DFT results

## Ti2ZrBa3Se9 (space group P4mm), +2.4% equibiaxial strain in (100)
GGA-PBEsol results
unit-cell edge length c: 15.59 Å
theoretical density: 5.451 g/cm^3
mean nearest-neighbor separation: 2.680 Å
shortest bond length from Zr to its first coordination sphere: 2.527 Å
maximum distance from Zr to its first-shell neighbors: 2.909 Å
perpendicular strain ε_⊥ along the (100) normal: -2.634 %

## WTaSe4 (space group P-6m2), under uniaxial strain of +2% in the [11-20] direction
PBE+D3(BJ) results
unit-cell edge length c: 12.67 Å
theoretical density: 9.035 g/cm^3
mean nearest-neighbor separation: 2.559 Å
shortest bond length from Se to its first coordination sphere: 2.543 Å
maximum distance from Se to its first-shell neighbors: 2.591 Å
avg. transverse strain ε_T: -0.373 %
lab value: unstrained W0.50Ta0.50Se2 (alloy, CdCl2 type, R-3m): density 8.999 g/cm³ (powder, X-ray density)

## RuTiSr2O6 (space group P4/mmm), +2.4% equibiaxial strain in (100)
r²SCAN results
unit-cell edge length c: 8.055 Å
theoretical density: 5.567 g/cm^3
mean nearest-neighbor separation: 2.128 Å
shortest bond length from Sr to its first coordination sphere: 2.775 Å
maximum distance from Sr to its first-shell neighbors: 2.863 Å
perpendicular strain ε_⊥ along the (100) normal: -1.217 %

## Ru2ZrN3 (space group I4/mmm)
GGA-PBEsol results
remark: doubtful
unit-cell edge length c: 13.29 Å

## YScN2 (space group P4/mmm), -1.5% uniaxial strain along [100]
GGA-PBEsol results
unit-cell edge length c: 4.687 Å
theoretical density: 5.281 g/cm^3
mean nearest-neighbor separation: 2.331 Å
shortest bond length from N to its first coordination sphere: 2.331 Å
maximum distance from N to its first-shell neighbors: 2.343 Å
avg. transverse strain ε_T: 0.299 %

## rutile VO2 (space group P42/mnm), +1.6% biaxial strain in the (100) plane
GGA-PBEsol results
unit-cell edge length c: 2.851 Å
theoretical density: 4.708 g/cm^3
mean nearest-neighbor separation: 1.917 Å
shortest bond length from O to its first coordination sphere: 1.917 Å
maximum distance from O to its first-shell neighbors: 1.924 Å
perpendicular strain ε_⊥ along the (100) normal: -2.008 %
lab value: unstrained VO2 (rutile, P42/mnm): a = 4.53, c = 2.869 Å (tetragonal high-temperature phase); unstrained VO2 (tetragonal, P42/mnm): density 4.65 g/cm³ (theoretical density)

## Ti2ZrPb3O9 (space group Pmm2), +2% equibiaxial strain in (100)
r²SCAN results
remark: doubtful
unit-cell edge length c: 4.408 Å

## HgZnTe2 (space group R-3m)
r²SCAN results
remark: doubtful
unit-cell edge length c: 20.66 Å